First-principles data

SevenNet-0 (machine-learned potential) gives SrIn2O4 (P21/m) an E_form of -2.0 eV atom⁻¹.
PBEsol+DMFT gives V_Co[0] in In2CuCo (P4/mmm, No. 123) (periodic cell with 32 atoms) a long-time d-shell moment in the paramagnet (maximum over sites) of 0.610 μB and a highest instantaneous on-site magnetic moment of the d electrons of 1.465 μB.
PET-MAD-S 1.6 (machine-learned potential) predicts that KPH (P1, No. 1) has an average volume per atom of 26 A^3/atom.
GGA-PBEsol predicts that the (100) surface of Pd5Au4Ag2 (P-1) (4.8 Å film) (remark: doubtful) has a density of states N(E) averaged over approximately E_F ± 0.2 eV of 0.829 states/eV per atom.
TM gives P_Pb in macedonite (lead titanate) (1 of 8 replaced) (remark: doubtful: it includes the strain energy of another functional's geometry) a substitution energy E_sub of 1.2 eV.
HSE predicts that K5RbAs2 (P3m1, No. 156) has a computed band gap E_g of 0.6 eV.
MACE-MPA-0 (machine-learned potential) predicts that InTlB2O6 (R-3, No. 148) has an E_form of -2.0 eV atom⁻¹.
GGA-PBEsol predicts that a (010)-oriented surface of ZnCu2GeS2Se2 (Pmn2_1, No. 31) (d_slab = 13.2 Å) has a valence band maximum below the vacuum level of 4.9 eV.
HSE predicts that Ni_Al (12-fold site) in phi-Al10Mn3 (1 of 20 replaced) (remark: doubtful) has a substitution energy E_sub of -0.6 eV.
PET-OMAD-S (machine-learned potential) gives a neutral B interstitial in WMoCu2Al8 (P312) (36-atom cell, from the pure elements) a formation energy E_f of 0.6 eV.
GGA-PBEsol gives Sb_Ge[0] in Zr5Ge2Sb (Fmmm, No. 69) (periodic cell with 32 atoms) a density of states N(E) averaged over approximately E_F ± 0.4 eV of 0.811 states/eV per atom.
rVV10 predicts that Bi_Ti (3-fold site) in Mo2Ti2S7Te (P3m1, No. 156) (1 of 8 replaced) has a substitution energy E_sub of 4.1 eV.
r²SCAN predicts that the (100) surface of LaNiGa3 (I-4m2) (6.3 Å film) has an average nearest-neighbor distance ⟨d_NN⟩ of 2.560 Å, a z_max − z_min of the slab's atomic positions of 4.906 Å and a minimum atomic pair distance r_min of 2.362 Å.
optB88-vdW predicts that a (100)-oriented surface of La2GeS5 (Pbam, No. 55) (d_slab = 7.7 Å) has a valence band maximum below the vacuum level of 6.2 eV.
GGA-PBEsol predicts that the (100) surface of YPd2Sn2 (P4/nmm) (4.4 Å film) has a surface energy per unit area of 0.9 J m-2.
GGA-PBEsol predicts that Te substituting for Br (3-fold site) in KBr2Cl (Cm) (1 in 16) has a lattice parameter along the a axis of 10.16 Å, a b-axis lattice constant of 4.661 Å, a lattice constant c of 6.344 Å, an average distance from the dopant site to its nearest neighbor of 2.540 Å and a volume change per atom of 1.239 %.
SevenNet-l3i5 (machine-learned potential) gives a (110)-oriented surface of IrV8 (I4/mmm, No. 139) (d_slab = 6.3 Å) a surface energy per unit area of 2.5 J m-2.
r²SCAN predicts that HgCdZn2As8 (C222, No. 21) has an average volume per atom of 24 A^3/atom.
HSE03 gives NbIrNi4 (F-43m) a density of states N(E) averaged over approximately E_F ± 0.4 eV of 0.720 states/eV per atom.
WC gives Cu4I3Cl (P-43m, No. 215) (remark: doubtful: it includes the strain energy of another functional's geometry) a mixing enthalpy with respect to F-43m CuI and F-43m CuCl of 21.94 meV per atom.
DD-PBE0 predicts that In_Zn in ZnMgSi2O6 (C2/c, No. 15) (1 of 4 replaced) has a computed largest gap near E_F of 4.210 eV, a computed ε(lowest unoccupied) − ε(highest occupied) of 2.380 eV, a net spin magnetic moment per cell of 1 μB and a largest local magnetic moment (spin contribution) of 0.260 μB.
HSE predicts that MoTiCN (P-3m1, No. 164) has a density of states N(E) averaged over approximately E_F ± 0.4 eV of 0.371 states/eV per atom.
GGA-PBEsol predicts that a (100)-oriented surface of ZnLaSi (I-4m2, No. 119) (d_slab = 8.5 Å) has a density of states N(E) averaged over approximately E_F ± 0.2 eV of 0.742 states/eV per atom.
HISS predicts that a (111)-oriented surface of Sc6Mg2N (Fm-3m, No. 225) (d_slab = 5.2 Å) has a computed band gap E_g of 0.0 eV.
GGA-PBEsol predicts that a (110)-oriented surface of AlPd2Zr3 (P4/mmm, No. 123) (d_slab = 8.5 Å) has a density of states N(E) averaged over approximately E_F ± 0.2 eV of 1.199 states/eV per atom.
SOGGA gives the (010) surface of In4GaAs3Sb2 (Cm) (4.4 Å film) a valence band maximum below the vacuum level of 4.9 eV.
GGA-PBEsol gives V_Ag[0] (site 1 of 3) in Ag2AuMg3 (P-3m1, No. 164) (36-atom supercell, elemental reference states) a formation energy E_f of 0.4 eV.
HSE predicts that RbICl (Cmcm) has a computed band gap E_g of 3.3 eV.
r²SCAN gives Ga6Y2La (R-3m, No. 166) a theoretical density of 6.199 g/cm3, an average nearest-neighbor distance ⟨d_NN⟩ of 2.696 Å, a lattice parameter along the a axis of 7.310 Å, a lattice constant c of 12.77 Å, a mean La–neighbor distance (12 nearest neighbors) of 3.239 Å and a mean Y–neighbor distance (12 nearest neighbors) of 3.233 Å.
HSE gives Cl_i[0] in PdRb2F2Cl2 (Pmm2, No. 25) (28-atom supercell, elemental reference states) (remark: doubtful: it includes the strain energy of another functional's geometry) a formation energy E_f of 1.3 eV.
r2SCAN+D3(BJ) gives B_C in B1 thorium monocarbide (1 of 16 replaced) a substitution energy E_sub of 1.2 eV.
r2SCAN+SOC predicts that Mo2Nb (I4/mmm, No. 139) has an E_form of -0.1 eV atom⁻¹.